At the GGA-PBEsol level, a (11-20)-oriented surface of rhombohedral GaAl3P3As [#160] (7.8 Å thick) shows an EA of 4.35 eV. At the GGA-PBEsol level, a (010)-oriented surface of orthorhombic TiNbAl4 [#38] (7.8 Å thick) shows an electronic density of states near the Fermi level (within about 0.2 eV) of 0.700 states/eV per atom. At the LDA level, Ta substituting for Ti in orthorhombic TiSiO4 [#65] (1 of 4 replaced) shows a calculated largest E_g near the Fermi energy of 1.171 eV and a calculated energy separation between the highest filled and lowest empty states of 0.000 eV. At the r2SCAN+D3(BJ) level, an ultrathin sheet of Ga8Se5S3 (remark: doubtful) shows an ionization energy of 6.30 eV.